Crystal, Case, Functional, Remark, Result
"two-layer MoSSe stack with atomic planes Se, Mo, S, S, Mo, Se from bottom to top, under interlayer sliding from AbA BcB into AbA CaC stacking", "under a normal load of 8 GPa, stacking sequence read from the bottom, uppercase = anion", rev-vdW-DF2, not checked against measurements, lattice constant (fixed at the lone layer's) 3.228 Å; change in the electrostatic potential step (vacuum above minus below) 316.3 mV; switchable 2D polarization (half the magnitude of the change in the vertical dipole per area) 1.400 pC/m; 2D elastic constant C11 of one layer 126.2 N/m; 2D elastic constant C12 of one layer 28.2 N/m
bilayer of GaSe-type In2SSe (Se-In-In-S from the bottom) on GaSe-type In2SSe (S-In-In-Se from the bottom) sliding from AbbA BaaB to AbbA CbbC stacking, "registry given bottom first, anions in caps", optB86b-vdW, not checked against measurements, lattice constant (fixed at the lone layer's) 3.945 Å
6-layer WSe2 in the AbA–BcB–CaC–AbA–CaC–BcB stacking order (bottom to top), "registry given bottom first, anions in caps", rev-vdW-DF2, not checked against measurements, lattice constant (fixed at the lone layer's) 3.299 Å; electrostatic potential step (vacuum above minus below) -53.4 mV; out-of-plane 2D polarization (positive upward) -0.473 pC/m
bilayer of SnSSe (Se-Sn-S from the bottom) on GaSe sliding from AbbA BaC to AbbA CbA stacking, "stacking sequence read from the bottom up, capital letters denote anions, lattice-matched by strain", LDA, not checked against measurements, lattice constant 3.702 Å; change in the electrostatic potential step (vacuum above minus below) 33.3 mV; switchable 2D polarization (half the magnitude of the change in the vertical dipole per area) 0.148 pC/m; sliding barrier (out of AbbA CbA stacking) 18.61 meV per unit cell; sliding barrier per area (out of AbbA CbA stacking) 1.568 meV/Å²; sliding barrier (out of AbbA BaC stacking) 15.56 meV per unit cell
a parallel bilayer of CdI2-type ZnBr2 on HfSe2 sliding from AbC AbC to AbC BcA stacking, "sites lettered from the bottom, anions in capitals, strained to a common lattice", rev-vdW-DF2, not checked against measurements, lattice constant 3.738 Å; change in the electrostatic potential step (vacuum above minus below) -47.2 mV; switchable 2D polarization (half the magnitude of the change in the vertical dipole per area) 0.209 pC/m
bilayer of GaSe-type Ga2SSe (Se-Ga-Ga-S from the bottom) on PtSe2 sliding from AbC AccA to AbC BaaB stacking, "stacking sequence read from the bottom up, capital letters denote anions, lattice-matched by strain", rev-vdW-DF2, not checked against measurements, lattice constant 3.702 Å; change in the electrostatic potential step (vacuum above minus below) -120.1 mV; switchable 2D polarization (half the magnitude of the change in the vertical dipole per area) 0.532 pC/m
bilayer of H-MoSeTe (Te-Mo-Se from the bottom) on H-MoSeTe (Se-Mo-Te from the bottom) sliding from AbA BcB to AbA CaC stacking, "registry given bottom first, anions in caps", LDA, not checked against measurements, lattice constant (fixed at the lone layer's) 3.355 Å; change in the electrostatic potential step (vacuum above minus below) 75.7 mV; switchable 2D polarization (half the magnitude of the change in the vertical dipole per area) 0.335 pC/m; sliding barrier 19.59 meV per unit cell; sliding barrier per area 2.010 meV/Å²; peak interlayer shear stress 530 MPa
4-layer stack of GaSe in AbbA CaaC BccB CbbC stacking, "registry given bottom first, anions in caps", r2SCAN+rVV10, -, lattice constant (fixed at the lone layer's) 3.751 Å